First-principles data

crystal & symmetry & functional & shear modulus [GPa] & Young's modulus [GPa] \\
\hline
CsKC₄Bi₃Se & Pm, No. 6 & r2SCAN+rVV10 & 21 & 53 \\
Ti5GeSb3 & P63/mcm & PBEsol & 77 & 192 \\